Simulation summary

CoNiSi4 [No. 166], neutral nickel vacancy, 24-atom supercell, referenced to the pure elements by r2SCAN -> formation enthalpy 2.98 eV
Sn2HfGeSi2N8 [No. 6], neutral nitrogen vacancy (site 5 of 8), 28-atom supercell, referenced to the pure elements by LDA -> formation enthalpy 2.08 eV
PbRu3O8 [No. 65], neutral oxygen vacancy (next to 1 O, 1 Pb and 2 Ru), 24-atom supercell, referenced to the pure elements by PBE -> formation enthalpy 2.01 eV
MgCd2ZnO4 [No. 6], neutral antisite zinc on the cadmium sublattice (site 2 of 2), 32-atom supercell, referenced to the pure elements by PBE -> formation enthalpy -0.80 eV
CaLaAlO4 [No. 107], neutral oxygen vacancy (next to 2 Al), 35-atom supercell, referenced to the pure elements by MACE-MPA-0 (machine-learned potential) -> formation enthalpy 6.48 eV
MnS [No. 166], neutral sulfur vacancy, in the manganese-rich limit, using a cell of 28 atoms by RPBE (remark: doubtful: it includes the strain energy of another functional's geometry) -> formation enthalpy 1.29 eV
BaNa2S2 [P-3m1], neutral S interstitial, 30-atom cell, from the pure elements by PBE (remark: doubtful: it includes the strain energy of another functional's geometry) -> formation enthalpy 0.88 eV
C15b CaMgNi4, neutral interstitial boron, 24-atom supercell, referenced to the pure elements by PBEsol -> formation enthalpy 0.93 eV
LiYHfZr [No. 156], neutral lithium self-interstitial, 36-atom supercell, referenced to the pure elements by PBEsol (remark: doubtful: the cells may differ in a second way, such as a distortion that only some of them made, so their differences needn't come from the stated change) -> formation enthalpy -0.23 eV
ordered Si0.5Ge0.5 [No. 53], neutral germanium self-interstitial, in-plane strain: -3% biaxial, plane: (001), cell size: 32 atoms, μ_Ge at the Ge-rich limit by LDA (remark: doubtful: it includes the strain energy of another functional's geometry) -> formation enthalpy 3.26 eV
ordered Sc0.5Ga0.5N [No. 8], neutral interstitial hydrogen, (11-20) biaxial strain ε = +1%, 32-atom cell, relative to the pure elements by PBE -> formation enthalpy 1.30 eV
HfSiO4 [No. 216], neutral hafnium vacancy, 24-atom supercell, referenced to the pure elements by r2SCAN+D3(BJ) (remark: doubtful: it includes the strain energy of another functional's geometry) -> formation enthalpy 17.83 eV
SnSi5Ge5C [No. 6], neutral antisite carbon on the germanium sublattice (site 1 of 5), 24-atom supercell, referenced to the pure elements by PBEsol -> formation enthalpy 2.09 eV
HfSiS [P4/nmm], neutral S vacancy, under -1% of biaxial strain in the (001) plane, 24-atom cell, from the pure elements by PBEsol -> formation enthalpy 3.61 eV
GeSi2N4 [No. 6], neutral nitrogen vacancy (site 1 of 8), 28-atom supercell, referenced to the pure elements by SCAN (remark: doubtful: it includes the strain energy of another functional's geometry) -> formation enthalpy 5.70 eV
ordered W0.25Mo0.75Te2 [No. 25], neutral tellurium vacancy (site 2 of 4), 24-atom supercell, referenced to the pure elements by rev-vdW-DF2 -> formation enthalpy 2.88 eV